compound & space group & case & theory & remark & specific surface energy [J/m²] \\
\hline
monoclinic FeCo4Ni2CuB4(30-1) surface & Pm & - & DFT-r2SCAN & - & 2.7 \\
Ga2Se5 & C2 & (10-1) surface & DFT-r2SCAN & - & 0.1 \\
YScTe2S2 & P1 & (011) surface & DFT-r2SCAN & - & 0.2 \\
orthorhombic Mn-Co-Sn compound MnCoSn(010) surface & Cmcm & - & DFT-r2SCAN & - & 1.2 \\
trigonal YHfONS(01-12) surface & P3m1 & - & DFT-r2SCAN & may be polar & 1.3 \\
orthorhombic thorium tin oxide Th3SnO8(121) surface & Pca21 & - & DFT-r2SCAN & - & 1.2 \\
monoclinic GaSI7(111) surface & Pc & - & DFT-r2SCAN & - & 0.1 \\
hexagonal tungsten selenide WSe2(0001) surface & P63mc & - & r2SCAN+rVV10 & - & 0.2 \\
Gd2Fe3Ni7 & Cmmm & (130) surface & DFT-r2SCAN & - & 2.0 \\
cubic lead fluoride PbF2(111) surface & Fm-3m & - & r2SCAN+rVV10 & - & 0.4 \\
trigonal K7Cu5Si5H10(11-22) surface & P321 & - & DFT-r2SCAN & perhaps lowered by a distortion & 0.1 \\
ClO3F & R3m & (21-31) surface & r2SCAN+rVV10 & - & 0.1 \\
NaGaSnP2 & P63mc & (10-17) surface & r2SCAN+rVV10 & may be polar & 0.9 \\
RbAgSe2 & P4/mbm & (401) surface & r2SCAN+rVV10 & - & 0.4 \\
famatinite Cu3SbS4(112) surface & - & - & DFT-r2SCAN & - & 0.3 \\
orthorhombic Rb3CuO2F2(107) surface & Immm & - & r2SCAN+rVV10 & - & 0.4 \\
orthorhombic Sc3Os2IrGe2B(100) surface & Amm2 & - & DFT-r2SCAN & - & 2.2 \\
tetragonal In2GeSe(211) surface & I-42d & - & r2SCAN+rVV10 & - & 0.7 \\
half-Heusler ZrNiSn & F-43m & (331) surface, no spin & DFT-r2SCAN & may be polar & 2.1 \\
ScNbB4 & Immm & (001) surface & DFT-r2SCAN & - & 3.8 \\
Pt2Ga2Al & P-3m1 & (11-20) surface & DFT-r2SCAN & - & 1.2 \\
triclinic CaCu2SnGeTe4(101) surface & P1 & - & r2SCAN+rVV10 & - & 0.4 \\
orthorhombic LiIn3AlP3TeS(010) surface & Imm2 & - & r2SCAN+rVV10 & - & 0.7 \\
cubic magnesium zinc selenide MgZn7Se8(110) surface & F-43m & - & DFT-r2SCAN & - & 0.4 \\